Computed values

Calculations on W3Pt2 (P63/mmc) with DFT (LDA) yield a density of states within about 0.2 eV of the Fermi level of 1.199 states/eV per atom.
Calculations on ZrTi3Co2Pb2 (Pm) with DFT-PBEsol yield a density of states within about 0.2 eV of the Fermi level of 0.884 states/eV per atom.
With DFT (LDA), we obtain for SnZrS3Te (P3m1) a density of states within about 0.2 eV of the Fermi level of 0.322 states/eV per atom.
Calculations on Sc4FeZn3 (P4/mmm) with DFT-r2SCAN yield a density of states within about 0.2 eV of the Fermi level of 0.643 states/eV per atom, a shear modulus (Hill average) of 52.60 GPa, a Young's modulus (Hill average) of 132.2 GPa, an elastic constant C11 of 150.9 GPa, an elastic constant C12 of 53.75 GPa and an elastic constant C13 of 71.00 GPa.
With DFT-r2SCAN, we obtain for GdNi4In (F-43m) a density of states within about 0.2 eV of the Fermi level of 0.654 states/eV per atom, a spin polarisation near the Fermi level of 15.40 % and a largest spin moment on one atom of 6.830 μB.
With LAK, we obtain for Ru7Pt (Fmm2) (+2% uniaxial strain along [010]) a density of states within about 0.2 eV of the Fermi level of 0.877 states/eV per atom.
Calculations on Ti2BN (Cmcm) (+3% uniaxial strain along [010], other dimensions held) with DFT-r2SCAN yield a density of states within about 0.2 eV of the Fermi level of 0.369 states/eV per atom, an energy relative to the unstrained cell of 10.20 meV/atom and a uniaxial stress, positive in tension of 10.65 GPa.
Calculations on SnCd2S2Se (I4mm) (biaxial ε_∥ = +1.5%, (110) plane) with DFT-r2SCAN yield a density of states within about 0.2 eV of the Fermi level of 0.124 states/eV per atom, an energy relative to the unstrained cell of 3.628 meV/atom and a mean in-plane stress, positive in tension of 1.770 GPa.